Simulation summary

| compound | space group | method | density ρ [g/cm3] | average nearest-neighbor distance [Å] | lattice constant a [Å] | unit-cell parameter c [Å] | average Bi-site bond length (4 nearest neighbors) [Å] |
|---|---|---|---|---|---|---|---|
| Bi1 Cu1 Te2 | I-42d, tetragonal | r2SCAN meta-GGA | 6.469 | 2.704 | 6.566 | 12.57 | 3.062 |